Relaxed structures from a DFT study of interstitial O at the Sb core of the 90° Shockley partial in GaSb (F-43m)

They can include metastable forms and reference structures, such as a clean host or a free molecule. Learned potentials proposed many of the starting structures, and made any amorphous part.

The defect in the dipole's cell (Ga288OSb288, charge +2), relaxed in r2SCAN:
577
Lattice="21.2393 -21.3152 0.0118 23.7565 21.3152 -0.032 0 0 17.3492" pbc="T T T"
Sb 22.136 -18.203 0.009
Ga 24.612 -17.307 0.012
Sb 16.995 -14.625 0.008
Sb 24.492 -14.65 0.008
Ga 19.497 -13.737 0.012
Ga 26.959 -13.718 0.002
Sb 11.88 -11.1 0.02
Sb 19.449 -11.077 0.008
Sb 26.92 -11.076 0
Ga 21.956 -10.202 0.004
Sb 29.426 -7.567 -0.004
Sb 21.98 -7.541 0.005
Ga 24.485 -6.658 0.001
Ga 31.921 -6.706 0.016
Ga 9.309 -6.624 0.016
Ga 16.979 -6.648 0
Sb 31.967 -4.056 0.019
Sb 9.217 -3.956 0.018
Sb 24.596 -3.996 0
Ga 4.154 -3.103 0.018
Ga 19.648 -3.109 0
Ga 27.103 -3.106 -0.009
Sb 20.002 -0.46 0
Ga 1.236 0.452 0.029
Sb 22.85 3.105 -0.004
Sb 15.523 3.229 0.001
Ga 25.371 4.012 -0.008
Ga 17.999 4.056 0
Sb 33.089 6.624 0.013
Sb 18.071 6.69 0.007
Sb 25.5 6.67 -0.003
Ga 28.022 7.548 -0.003
Ga 35.637 7.519 -0.007
Ga 20.555 7.567 -0.003
Sb 13.126 10.18 -0.014
Sb 20.578 10.215 0.003
Sb 28.065 10.213 -0.003
Ga 15.611 11.047 0.028
Ga 23.066 11.11 -0.007
Ga 30.583 11.098 0.012
Sb 23.026 13.768 -0.01
Sb 30.559 13.77 -0.004
Ga 18.054 14.58 -0.012
Ga 25.521 14.657 -0.012
Sb 25.412 17.317 -0.019
Ga 20.407 18.181 -0.018
Sb 3.776 -0.446 0.096
Ga 8.6 0.432 0.081
Sb 15.582 13.685 0.071
Ga 34.461 -3.224 0.207
Ga 14.949 0.669 0.332
Sb 34.978 -0.638 0.727
Ga 12.66 0.658 1.339
Sb 37.623 -0.627 1.928
Sb 13.228 -3.863 2.006
Sb 11.881 3.148 2.027
Sb 30.628 -11.101 2.147
Ga 13.174 -6.554 2.095
Ga 15.854 -3.048 2.142
Sb 30.971 -0.595 2.116
Sb 23.715 -0.445 2.149
Ga 26.263 0.455 2.091
Ga 42.521 0.477 2.136
O 35.732 2.761 2.065
Ga 37.179 3.882 2.125
Ga 7.044 4.056 2.121
Ga 14.295 4.141 2.134
Ga 9.423 7.586 2.102
Ga 24.126 18.196 2.147
Sb 18.415 -18.185 2.175
Ga 20.9 -17.292 2.181
Sb 20.758 -14.639 2.177
Sb 28.191 -14.621 2.153
Ga 15.666 -13.789 2.178
Ga 23.248 -13.757 2.173
Sb 15.659 -11.104 2.17
Sb 23.196 -11.102 2.17
Ga 33.129 -10.288 2.162
Ga 10.624 -10.166 2.192
Ga 18.179 -10.203 2.179
Ga 25.684 -10.215 2.172
Sb 33.114 -7.662 2.168
Sb 25.697 -7.566 2.17
Sb 10.636 -7.468 2.18
Sb 18.21 -7.531 2.186
Ga 20.736 -6.657 2.177
Ga 28.188 -6.705 2.162
Sb 28.255 -4.056 2.163
Sb 5.458 -3.967 2.195
Sb 20.858 -3.992 2.184
Ga 30.742 -3.236 2.186
Ga 38.001 -3.244 2.167
Ga 23.383 -3.096 2.168
Ga 7.969 -3.027 2.229
Sb 16.406 -0.431 2.242
Ga 18.897 0.447 2.2
Ga 5.085 0.457 2.248
Sb 4.606 3.103 2.171
Sb 19.15 3.104 2.172
Sb 26.621 3.103 2.151
Ga 21.644 4.002 2.168
Ga 29.184 3.969 2.158
Sb 29.291 6.643 2.161
Sb 36.902 6.569 2.15
Sb 21.766 6.659 2.168
Sb 14.354 6.752 2.172
Ga 31.834 7.504 2.205
Ga 16.851 7.559 2.176
Ga 24.264 7.563 2.166
Sb 16.855 10.193 2.191
Sb 24.307 10.224 2.165
Sb 31.869 10.201 2.179
Ga 19.334 11.088 2.171
Ga 26.813 11.115 2.164
Sb 19.292 13.737 2.17
Sb 26.79 13.78 2.16
Ga 21.768 14.637 2.161
Ga 29.3 14.681 2.167
Sb 21.654 17.292 2.15
Sb 23.782 20.856 2.156
Ga 35.587 -6.805 2.278
Sb 33.802 2.892 2.273
Sb 35.559 -4.172 2.382
Sb 7.673 -0.363 2.413
Ga 33.367 0.311 2.605
Sb 12.669 -0.381 3.87
Ga 12.074 -2.979 4.226
Sb 41.235 -0.46 4.243
Ga 38.668 0.477 4.201
Ga 10.682 4.1 4.226
Sb 24.483 -14.654 4.344
Sb 16.988 -14.642 4.342
Ga 19.493 -13.751 4.342
Ga 26.963 -13.77 4.338
Sb 19.451 -11.092 4.342
Sb 26.905 -11.124 4.336
Ga 29.388 -10.26 4.322
Ga 14.396 -10.162 4.327
Ga 21.956 -10.213 4.34
Sb 21.984 -7.553 4.339
Sb 29.375 -7.629 4.331
Sb 14.411 -7.468 4.302
Ga 31.877 -6.861 4.338
Ga 24.484 -6.66 4.337
Sb 31.87 -4.248 4.337
Sb 24.595 -4.003 4.335
Ga 19.614 -3.086 4.349
Ga 27.097 -3.116 4.332
Sb 27.351 -0.46 4.309
Ga 29.838 0.429 4.257
Ga 1.254 0.461 4.328
Sb 15.443 3.1 4.279
Sb 22.864 3.106 4.334
Sb 38.419 3.12 4.345
Sb 8.21 3.222 4.323
Ga 17.927 3.985 4.333
Ga 25.387 4.007 4.325
Ga 40.915 4.017 4.332
Sb 18.039 6.64 4.344
Sb 10.657 6.73 4.257
Sb 25.516 6.672 4.328
Ga 20.528 7.534 4.334
Ga 35.645 7.505 4.331
Ga 13.133 7.595 4.338
Ga 28.038 7.563 4.327
Sb 13.119 10.219 4.343
Sb 20.563 10.188 4.335
Sb 28.09 10.237 4.328
Ga 23.051 11.094 4.334
Ga 30.612 11.144 4.337
Sb 23.014 13.752 4.33
Sb 30.622 13.833 4.328
Ga 18.054 14.601 4.345
Ga 25.507 14.642 4.326
Sb 25.389 17.301 4.318
Ga 20.411 18.203 4.313
Sb 22.142 -18.2 4.352
Ga 24.618 -17.303 4.352
Sb 11.884 -11.11 4.352
Ga 16.955 -6.61 4.352
Ga 9.39 -6.504 4.357
Sb 39.216 -4.065 4.355
Sb 17.043 -3.936 4.362
Sb 9.413 -3.792 4.359
Ga 4.122 -3.117 4.351
Sb 3.761 -0.457 4.352
Sb 19.982 -0.438 4.421
Ga 15.153 0.429 4.391
Ga 22.53 0.454 4.358
Sb 30.397 3.053 4.364
Sb 33.095 6.61 4.411
Ga 15.621 11.033 4.367
Sb 15.602 13.662 4.407
Ga 34.28 -3.296 4.55
Ga 33.006 3.926 4.568
Ga 8.787 0.655 4.681
Sb 33.766 -0.712 5.074
Ga 11.071 0.642 5.692
Sb 31.123 -0.69 6.271
Sb 37.664 -0.502 6.42
Ga 42.501 0.457 6.417
Sb 11.83 3.132 6.373
Ga 9.432 7.571 6.445
Sb 18.407 -18.201 6.53
Ga 20.893 -17.301 6.528
Sb 20.746 -14.646 6.517
Sb 28.19 -14.614 6.523
Ga 23.24 -13.765 6.515
Ga 15.716 -13.74 6.507
Sb 15.676 -11.07 6.494
Sb 23.189 -11.108 6.512
Sb 30.631 -11.108 6.489
Ga 33.12 -10.258 6.524
Ga 10.627 -10.171 6.521
Ga 18.196 -10.195 6.508
Ga 25.678 -10.223 6.503
Sb 25.691 -7.573 6.507
Sb 33.109 -7.633 6.533
Sb 10.636 -7.474 6.521
Sb 18.227 -7.532 6.503
Ga 20.748 -6.658 6.506
Ga 28.184 -6.72 6.503
Ga 13.17 -6.557 6.491
Sb 28.239 -4.078 6.506
Sb 5.432 -4 6.511
Sb 20.87 -3.998 6.504
Sb 13.217 -3.864 6.479
Ga 30.728 -3.291 6.486
Ga 37.958 -3.169 6.503
Ga 7.931 -3.051 6.507
Ga 23.394 -3.102 6.506
Sb 23.735 -0.453 6.519
Ga 26.239 0.475 6.502
Sb 4.604 3.117 6.511
Sb 19.126 3.093 6.508
Sb 26.6 3.119 6.508
Ga 14.312 4.002 6.463
Ga 21.635 3.989 6.498
Ga 29.144 4.004 6.506
Ga 37.078 3.999 6.515
Ga 7.055 4.067 6.52
Sb 14.333 6.652 6.487
Sb 21.759 6.652 6.503
Sb 29.282 6.669 6.504
Sb 36.961 6.663 6.503
Ga 16.82 7.526 6.511
Ga 24.262 7.548 6.497
Ga 31.818 7.554 6.546
Sb 16.844 10.169 6.534
Sb 24.304 10.21 6.5
Sb 31.86 10.233 6.517
Ga 19.328 11.061 6.503
Ga 26.81 11.097 6.497
Sb 19.299 13.709 6.499
Sb 26.779 13.762 6.493
Ga 21.766 14.645 6.495
Ga 29.286 14.653 6.491
Sb 21.657 17.305 6.486
Ga 24.132 18.206 6.487
Sb 23.806 20.869 6.464
Ga 35.597 -6.807 6.584
Ga 15.808 -3.01 6.553
Sb 7.34 -0.434 6.614
Ga 4.861 0.455 6.557
Ga 18.671 0.451 6.58
Sb 34.551 3.067 6.647
Sb 35.563 -4.177 6.653
Sb 16.071 -0.35 6.735
Ga 35.235 0.484 6.93
Sb 11.067 -0.416 8.205
Ga 30.128 0.447 8.548
Ga 38.898 0.433 8.545
Sb 14.444 -7.515 8.639
Ga 11.722 -3.01 8.553
Sb 27.542 -0.459 8.597
Sb 41.385 -0.465 8.62
Sb 30.475 3.09 8.63
Ga 10.701 4.082 8.558
Sb 10.65 6.709 8.612
Sb 22.142 -18.204 8.695
Ga 24.617 -17.306 8.692
Sb 16.978 -14.636 8.684
Sb 24.492 -14.649 8.684
Ga 19.487 -13.748 8.687
Ga 26.959 -13.718 8.678
Sb 11.883 -11.095 8.695
Sb 19.444 -11.085 8.684
Sb 26.92 -11.076 8.676
Ga 14.406 -10.194 8.667
Ga 21.952 -10.205 8.68
Ga 29.413 -10.213 8.658
Sb 29.425 -7.567 8.672
Sb 21.981 -7.544 8.682
Ga 24.487 -6.657 8.678
Ga 31.918 -6.708 8.694
Ga 9.309 -6.623 8.69
Ga 16.98 -6.647 8.675
Sb 31.963 -4.058 8.695
Sb 39.203 -4.098 8.651
Sb 9.218 -3.956 8.692
Sb 17.1 -3.984 8.67
Sb 24.604 -3.995 8.679
Ga 4.153 -3.103 8.693
Ga 19.648 -3.108 8.677
Ga 27.114 -3.101 8.672
Sb 20.001 -0.459 8.677
Ga 1.235 0.451 8.707
Ga 22.511 0.458 8.661
Sb 8.278 3.108 8.658
Sb 22.849 3.106 8.674
Sb 38.359 3.061 8.677
Sb 15.521 3.23 8.674
Ga 33.081 3.914 8.746
Ga 25.371 4.013 8.675
Ga 40.858 4.019 8.662
Ga 17.995 4.058 8.673
Sb 33.102 6.608 8.697
Sb 18.069 6.692 8.681
Sb 25.502 6.671 8.673
Ga 28.025 7.548 8.675
Ga 35.633 7.525 8.668
Ga 13.137 7.55 8.652
Ga 20.553 7.569 8.671
Sb 13.126 10.178 8.661
Sb 20.576 10.217 8.677
Sb 28.066 10.214 8.673
Ga 15.612 11.044 8.703
Ga 23.064 11.112 8.667
Ga 30.583 11.101 8.688
Sb 15.583 13.681 8.745
Sb 23.025 13.77 8.665
Sb 30.558 13.772 8.671
Ga 18.055 14.576 8.66
Ga 25.519 14.658 8.663
Sb 25.41 17.318 8.656
Ga 20.401 18.184 8.656
Sb 3.775 -0.446 8.772
Ga 8.601 0.431 8.755
Ga 34.462 -3.261 8.866
Ga 14.948 0.669 9.006
Sb 34.982 -0.679 9.366
Ga 12.659 0.658 10.013
Sb 37.622 -0.656 10.59
Sb 13.227 -3.862 10.68
Sb 11.881 3.148 10.702
Sb 28.193 -14.62 10.828
Ga 23.248 -13.754 10.848
Sb 15.652 -11.106 10.845
Sb 23.2 -11.098 10.845
Sb 30.629 -11.101 10.822
Ga 33.13 -10.29 10.837
Ga 25.689 -10.204 10.847
Sb 33.114 -7.664 10.843
Sb 25.712 -7.551 10.845
Ga 28.207 -6.676 10.837
Ga 13.174 -6.552 10.77
Sb 28.299 -4.019 10.839
Ga 38 -3.272 10.841
Ga 23.385 -3.095 10.843
Ga 15.852 -3.048 10.817
Sb 31.101 -0.501 10.797
Sb 23.721 -0.443 10.824
Ga 26.271 0.46 10.766
Ga 42.51 0.472 10.812
Sb 4.617 3.102 10.844
Sb 19.144 3.105 10.845
Sb 26.637 3.107 10.824
Ga 36.942 3.862 10.837
Ga 21.635 4.005 10.84
Ga 29.211 3.967 10.83
Ga 7.053 4.057 10.795
Ga 14.295 4.14 10.808
Sb 29.298 6.643 10.835
Sb 36.889 6.57 10.829
Sb 21.764 6.662 10.841
Sb 14.354 6.751 10.847
Ga 9.425 7.585 10.777
Ga 24.262 7.566 10.839
Sb 24.306 10.226 10.839
Ga 19.333 11.089 10.846
Ga 26.812 11.117 10.837
Sb 19.29 13.737 10.845
Sb 26.79 13.782 10.834
Ga 21.767 14.638 10.835
Ga 29.299 14.683 10.841
Sb 21.65 17.293 10.824
Ga 24.123 18.195 10.822
Sb 23.775 20.855 10.831
Sb 18.396 -18.191 10.851
Ga 20.888 -17.291 10.856
Sb 20.755 -14.638 10.852
Ga 15.661 -13.794 10.853
Ga 10.625 -10.163 10.867
Ga 18.175 -10.208 10.854
Sb 10.636 -7.466 10.855
Sb 18.209 -7.534 10.86
Ga 20.736 -6.658 10.851
Sb 5.458 -3.966 10.869
Sb 20.86 -3.993 10.859
Ga 30.794 -3.16 10.866
Ga 7.97 -3.027 10.903
Sb 16.404 -0.431 10.916
Ga 18.893 0.449 10.874
Ga 5.088 0.456 10.922
Ga 31.842 7.506 10.879
Ga 16.85 7.56 10.852
Sb 16.855 10.194 10.868
Sb 31.87 10.202 10.853
Ga 35.588 -6.813 10.953
Sb 34.292 3.011 10.97
Sb 35.555 -4.182 11.056
Sb 7.675 -0.363 11.088
Ga 33.547 0.445 11.289
Sb 12.669 -0.381 12.545
Ga 12.074 -2.978 12.901
Sb 41.225 -0.462 12.921
Ga 29.866 0.447 12.914
Ga 38.646 0.453 12.878
Ga 10.685 4.1 12.903
Sb 10.659 6.73 12.932
Sb 22.155 -18.201 13.012
Ga 24.628 -17.301 13.019
Sb 24.486 -14.652 13.017
Sb 16.976 -14.649 13.016
Ga 19.486 -13.759 13.017
Ga 26.965 -13.766 13.011
Sb 11.884 -11.106 13.028
Sb 19.447 -11.097 13.016
Sb 26.908 -11.12 13.01
Ga 29.391 -10.255 12.996
Ga 14.395 -10.16 13.004
Ga 21.954 -10.214 13.014
Sb 21.986 -7.554 13.013
Sb 29.381 -7.622 13.005
Sb 14.41 -7.466 12.977
Ga 31.881 -6.852 13.01
Ga 24.487 -6.658 13.01
Ga 16.954 -6.609 13.025
Ga 9.39 -6.503 13.032
Sb 31.879 -4.234 13.01
Sb 39.212 -4.068 13.038
Sb 24.604 -4 13.006
Sb 17.042 -3.936 13.036
Sb 9.413 -3.792 13.034
Ga 4.122 -3.118 13.026
Ga 19.612 -3.086 13.021
Ga 27.108 -3.11 13.003
Sb 3.761 -0.458 13.026
Sb 27.377 -0.454 12.974
Ga 1.253 0.459 13.001
Ga 22.526 0.455 13.027
Sb 15.442 3.1 12.955
Sb 22.857 3.107 13.001
Sb 30.437 3.063 13.028
Sb 38.325 3.098 12.99
Sb 8.213 3.222 12.999
Ga 17.925 3.985 13.009
Ga 25.378 4.01 12.983
Ga 40.853 4.007 12.979
Sb 18.039 6.64 13.019
Sb 25.515 6.674 12.999
Ga 20.528 7.535 13.009
Ga 35.634 7.509 13.009
Ga 13.134 7.594 13.014
Ga 28.038 7.565 12.996
Sb 13.12 10.217 13.018
Sb 20.563 10.189 13.01
Sb 28.089 10.238 13
Ga 15.621 11.035 13.045
Ga 23.05 11.095 13.008
Ga 30.611 11.148 13.007
Sb 23.014 13.753 13.004
Sb 30.622 13.836 13.001
Ga 18.054 14.598 13.023
Ga 25.507 14.642 13
Sb 25.389 17.301 12.991
Ga 20.407 18.201 12.989
Sb 19.979 -0.437 13.093
Ga 15.152 0.429 13.067
Ga 33.067 3.902 13.15
Sb 33.095 6.598 13.079
Sb 15.6 13.664 13.088
Ga 34.287 -3.284 13.226
Ga 8.789 0.654 13.356
Sb 33.796 -0.689 13.751
Ga 11.071 0.642 14.368
Sb 31.138 -0.678 14.934
Sb 37.661 -0.501 15.115
Ga 42.499 0.455 15.093
Sb 11.83 3.131 15.051
Ga 14.312 4.002 15.14
Ga 29.121 4.007 15.136
Ga 9.433 7.572 15.119
Sb 23.805 20.868 15.136
Sb 18.419 -18.2 15.159
Ga 20.902 -17.299 15.175
Sb 20.748 -14.644 15.19
Sb 28.19 -14.613 15.196
Ga 23.242 -13.763 15.188
Ga 15.715 -13.739 15.186
Sb 15.676 -11.069 15.169
Sb 23.191 -11.106 15.186
Sb 30.632 -11.106 15.162
Ga 33.121 -10.256 15.197
Ga 10.625 -10.17 15.196
Ga 18.196 -10.195 15.182
Ga 25.68 -10.22 15.176
Sb 25.694 -7.57 15.18
Sb 33.11 -7.63 15.205
Sb 10.635 -7.474 15.197
Sb 18.226 -7.532 15.176
Ga 20.748 -6.658 15.178
Ga 28.188 -6.715 15.177
Ga 13.169 -6.557 15.167
Sb 28.246 -4.071 15.179
Sb 5.432 -4 15.185
Sb 20.869 -3.998 15.174
Sb 13.216 -3.864 15.154
Ga 30.737 -3.279 15.16
Ga 37.957 -3.167 15.187
Ga 7.932 -3.051 15.182
Ga 23.393 -3.102 15.174
Ga 15.808 -3.01 15.228
Sb 23.734 -0.453 15.184
Ga 4.862 0.456 15.229
Ga 26.237 0.474 15.157
Sb 4.605 3.117 15.183
Sb 19.126 3.092 15.182
Sb 26.585 3.119 15.162
Ga 21.634 3.989 15.169
Ga 37.075 3.998 15.208
Ga 7.056 4.067 15.194
Sb 14.334 6.652 15.163
Sb 21.76 6.651 15.177
Sb 29.277 6.67 15.173
Sb 36.961 6.662 15.174
Ga 16.82 7.526 15.187
Ga 24.262 7.548 15.169
Ga 31.812 7.557 15.205
Sb 16.845 10.169 15.21
Sb 24.304 10.21 15.173
Sb 31.858 10.234 15.185
Ga 19.328 11.061 15.179
Ga 26.81 11.097 15.17
Sb 19.299 13.709 15.177
Sb 26.779 13.762 15.167
Ga 21.766 14.644 15.17
Ga 29.286 14.653 15.166
Sb 21.658 17.303 15.16
Ga 24.133 18.205 15.161
Ga 35.594 -6.793 15.262
Sb 35.557 -4.16 15.341
Sb 7.34 -0.434 15.289
Ga 18.671 0.45 15.254
Sb 34.542 3.07 15.32
Sb 16.07 -0.35 15.41
Ga 35.233 0.494 15.636
Sb 11.067 -0.416 16.881
Ga 11.721 -3.01 17.228
Ga 30.1 0.433 17.206
Ga 38.914 0.445 17.225
Ga 10.698 4.083 17.234
Ga 14.405 -10.197 17.343
Ga 29.414 -10.212 17.331
Sb 14.443 -7.518 17.314
Sb 39.205 -4.093 17.332
Sb 17.1 -3.985 17.343
Sb 27.518 -0.463 17.261
Sb 41.391 -0.47 17.3
Ga 22.513 0.457 17.33
Sb 8.274 3.109 17.334
Sb 30.394 3.086 17.279
Sb 38.485 3.083 17.296
Ga 32.961 3.944 17.312
Ga 40.942 4.037 17.298
Sb 10.649 6.71 17.287
Ga 13.137 7.552 17.326
